Calculated properties

Pt2CuZn (space group #166), (11-20) facet, 6.9 Å film by hybrid DFT (HSE06) → electronic density of states near the Fermi level (within about 0.2 eV) 0.478 states/eV per atom
W2Rh3Zn (space group #123), (110) facet, 5.9 Å film by DFT (PBEsol) → electronic density of states near the Fermi level (within about 0.2 eV) 0.829 states/eV per atom
Ni3Sn2Sb2 (space group Cm), (010) surface, 4.0 Å film by DFT (r2SCAN) → electronic density of states near the Fermi level (within about 0.2 eV) 0.531 states/eV per atom
Ba4Sr2Ca3 (space group C2/m), (010) surface, 4.7 Å film by HISS (remark: doubtful) → electronic density of states near the Fermi level (within about 0.2 eV) 1.360 states/eV per atom
Ag2CuAl2 (space group #166), (0001) facet, 10.7 Å film by hybrid DFT (HSE06) (remark: doubtful) → electronic density of states near the Fermi level (within about 0.2 eV) 0.288 states/eV per atom
LaScP (space group #139) by rev-vdW-DF2 → electronic density of states near the Fermi level (within about 0.2 eV) 1.287 states/eV per atom
MoCo2Al (space group P4/mmm), (110) surface, 7.6 Å film by hybrid DFT (HSE06) → electronic density of states near the Fermi level (within about 0.2 eV) 0.507 states/eV per atom
KSmS2 (space group R-3m), (11-20) surface, 4.1 Å film by DFT (PBEsol) → electronic density of states near the Fermi level (within about 0.2 eV) 1.951 states/eV per atom, spin polarization ratio near the Fermi energy 100 %, maximum local spin moment 5.197 μ_B
Ti3Ir2Zn3 (space group #189), (10-10) facet, 18.1 Å film by r2SCAN+SOC → electronic density of states near the Fermi level (within about 0.2 eV) 0.677 states/eV per atom
Ti4CoAg (space group #123) by DFT (r2SCAN) → electronic density of states near the Fermi level (within about 0.2 eV) 0.582 states/eV per atom, spin polarization ratio near the Fermi energy 7.27 %, maximum local spin moment 1.177 μ_B
Au6Ag5Sn, film with its surfaces parallel to the (010) planes, about 9 Å thick ({11-20} on the underlying hexagonal axes), with Pd for the outermost Ag by DFT (r2SCAN) (remark: doubtful) → electronic density of states near the Fermi level (within about 0.2 eV) 0.333 states/eV per atom
CaAg2Sn (space group #59) by DFT (PBEsol) → electronic density of states near the Fermi level (within about 0.2 eV) 0.245 states/eV per atom
Sc4ZrZn (space group P4/mmm), (110) surface, 9.1 Å film by hybrid DFT (HSE06) → electronic density of states near the Fermi level (within about 0.2 eV) 0.844 states/eV per atom
Pt2Cu3Al2 (space group R3m), (11-20) surface, 6.9 Å film by BEEF-vdW → electronic density of states near the Fermi level (within about 0.2 eV) 0.507 states/eV per atom
BaAu2Sn2 (space group P4/nmm) by DFT (PBEsol) (remark: doubtful) → electronic density of states near the Fermi level (within about 0.2 eV) 0.489 states/eV per atom
La4Ir2Rh (space group #12) by DFT (r2SCAN) → electronic density of states near the Fermi level (within about 0.2 eV) 0.587 states/eV per atom
ScZrP2 (space group #123), (110) facet, 7.9 Å film by HSE12s → electronic density of states near the Fermi level (within about 0.2 eV) 0.216 states/eV per atom
HfZrSn (space group #129), (001) facet, 7.9 Å film by DFT (r2SCAN) → electronic density of states near the Fermi level (within about 0.2 eV) 0.627 states/eV per atom
RhPt5 (space group P4/mmm) by DFT (PBEsol) → electronic density of states near the Fermi level (within about 0.2 eV) 1.751 states/eV per atom, Voigt–Reuss–Hill shear modulus 85.36 GPa, E_VRH 233.2 GPa, elastic constant C11 422.3 GPa, elastic constant C12 208.2 GPa, elastic constant C13 243.3 GPa
NiCu5Al4 (space group #8), (010) facet, 4.1 Å film by DFT (PBEsol) → electronic density of states near the Fermi level (within about 0.2 eV) 0.493 states/eV per atom
CaYAuGe (space group #216), (110) facet, 10.1 Å film by DFT (LDA) (remark: doubtful) → electronic density of states near the Fermi level (within about 0.2 eV) 0.212 states/eV per atom
NiAu4Zn3 (space group #123), (110) facet, 6.6 Å film by hybrid DFT (HSE06) (remark: doubtful) → electronic density of states near the Fermi level (within about 0.2 eV) 0.345 states/eV per atom
Au5Cu4, film with its surfaces parallel to the (001) planes, about 7 Å thick by DFT (r2SCAN) → electronic density of states near the Fermi level (within about 0.2 eV) 0.232 states/eV per atom
Mn3Ir (space group #221), (111) facet, 8.2 Å film by DFT (r2SCAN) → electronic density of states near the Fermi level (within about 0.2 eV) 0.714 states/eV per atom, spin polarization ratio near the Fermi energy -14.06 %